Calculated properties

* polar orthorhombic Hf0.5Zr0.5O2 (space group 29) with cation-site Cr at 6.25% and compensating O vacancies on 1.56% of the O sublattice, zero external stress, single Hf15Zr15Cr2O63 SQS cell, lowest-lying free (unconstrained) switching path found, 32-f.u. cell: HSE06 on r2SCAN+rVV10 geometries (remark: the saddle is unconfirmed) calculated bandgap energy (at the transition state) 3.65 eV
* atomic P adsorbed on Ru/Si-terminated CsCl-type RuSi(110): rev-vdW-DF2 (remark: this method missed its lab check) energy of formation from PH3(g) and H2(g) -0.83 eV
* gas-phase dissociative ionization e⁻ + ZrCp(NH2)2 → ZrCp(NH2) + NH2⁺ + 2 e⁻: B2GP-PLYP-D3(BJ)//ωB97X-D3(BJ) (remark: not checked against measurements) 0 K thermochemical limit for the reaction 15.44 eV
* Cr-doped layered hexagonal AlN (50% of cation sites, layers held flat), unstressed, disorder represented by a single Al24Cr24N48 quasirandom cell: r2SCAN+rVV10 effective coordination number of aluminum 4.8, average bond length of Al 1.955 Å, effective coordination number of chromium 4.9, average bond length of Cr 2.016 Å, effective coordination number of nitrogen 4.8, average bond length of N 1.984 Å
* Cu (111), bare, inhibitor layer of thiophene (bound by thiophene → C4H3S* + ½ H2), lateral cell area: 1.48 nm²: rev-vdW-DF2//r2SCAN+rVV10 (remark: r2SCAN+rVV10 missed its lab check on layers' densities and losses; the full layer is unfavourable at 200 °C and 100 Pa) areal density at saturation (limit: no sites left, or further molecules bound more than 0.5 eV less strongly than the first) 4.7 molecules per nm²
* one HF molecule on free-standing monolayer h-BN with a triangular nine-atom hole (six B and three N) whose 9 rim atoms each carry one H, in its physisorption well on the way out: r2SCAN+rVV10 max. atomic displacement (sheet) 0.53 Å, net spin moment 0.00 μ_B
* aqueous-phase scission of the silicon–oxygen bond in SiF3-OSi(OH)3 (a molecular model for SiO2) by the F⁻ ion, plus 3 explicit H2O, etchant conc. 1 M, proceeding associatively: ωB97M-V/SMD//B3LYP-D4 (remark: this method missed its lab check; no saddle was found, so a constrained structure stands in for it; in ωB97M-V/SMD it lies below a neighboring minimum, so is no barrier from that side) Gibbs energy of activation Δ‡G for TS1 measured from the isolated reactants (formation of the Si-F bond, 25 °C) 9.0 kJ mol⁻¹
* TiCl4 on clean monoclinic ZrO2(001), molecular adsorption, coverage 0.93 nm⁻²: r2SCAN+rVV10 (remark: the surface is metastable, as it has a lower form; at best metastable, as a reacted form is lower in r2SCAN+rVV10) min. d(Cl–Zr), adsorbate Cl to surface Zr 2.70 Å, min. d(Ti–O), adsorbate Ti to surface O 1.73 Å, largest adsorption-induced change in Ti-Cl bond length 0.335 Å
* gaseous Ga(OMe): PBE0-D3(BJ) μ 0.71 D, E_HOMO -7.15 eV, calculated HOMO–LUMO gap 6.11 eV, ZPVE 105.9 kJ mol⁻¹, standard molar entropy S°_m(298 K) 297 J/(mol K), harmonic IR peak position of the most intense band 1187 cm-1
* gaseous Hf(NMe2)2(OEt), name: bis(dimethylamido)(ethoxo)hafnium: ωB97M-V without VV10//ωB97X-D3(BJ) molecular dipole moment 0.40 D
* gas-phase dissociative ionization e⁻ + Hdmae → NMe2⁺ + CH2CH2OH + 2 e⁻, parent molecule: 2-dimethylaminoethanol: PBE0-D3(BJ)//ωB97X-D3(BJ) (remark: a ground state's spin is unsure; the ion is taken intact, though it has a lower isomer) 0 K thermochemical limit for the reaction 11.93 eV
* Be-doped anatase TiO2 with 1 Be substituting for Ti and 1 oxygen vacancy per 16 formula units, stress-free P1 cell, most stable atomic arrangement found, axes from the ideal anatase lattice (a ≤ b), evaluated for a single domain at 0 K with strain clamped: LDA (remark: the same calculation in r2SCAN+rVV10 missed its lab check; the cell is polar, so this may be a frozen ferroelectric's response) mean zero-frequency dielectric permittivity ε(0) 35.8, static κ along the a axis 41.6, b-axis static dielectric constant 42.5, c-axis static dielectric constant 23.2
* amorphous HfO2 with 6.7 OH/nm², MoCl5 adsorbed on a full inhibitor layer of aniline (bound by aniline + OH* → C6H6N* + H2O; 4.2 per nm²), less one molecule per cell,, 1.19 nm² slab cell, gas phase at 10 Pa: transition-state theory on rev-vdW-DF2//r2SCAN+rVV10 (remark: not checked against measurements; one patch of a glass that a learned potential made; with estimated vibrations) log10(equilibrium coverage) of the molecularly adsorbed species at 400 °C, as a fraction of sites and with reactions neglected -6.8
* SiF-covered Rh(111), simulation cell of 1.01 nm² in the surface plane: optB88-vdW//rev-vdW-DF2 (remark: the surface itself rearranges; at best metastable in rev-vdW-DF2) average formation energy ΔE_form per adsorbed species at 15.9 adsorbates/nm², with gaseous HF, SiH4 and H2 as references -1.71 eV
* low-density amorphous InGaZnO4 (4.75 g/cm³), Zn atom (bonded to 4 O at 1.90 to 2.10 Å), no defects, quench #6: HSE06 on r2SCAN geometries (remark: such values missed their lab check; a learned potential made the glass) ⁶⁷Zn quadrupolar coupling constant C_Q 28.1 MHz
* β-Si3N4(10-10) with 9.1 × 10¹⁴ Cl atoms/cm² adsorbed on the previously clean surface, reaction Cl(g) → Cl(surface), lateral cell area of 1.32 nm²: HSE06//r2SCAN+rVV10 (remark: not checked against measurements; a rebuilt layer, which a real surface needn't reach) cumulative average reaction energy up to this coverage, starting from zero -2.81 eV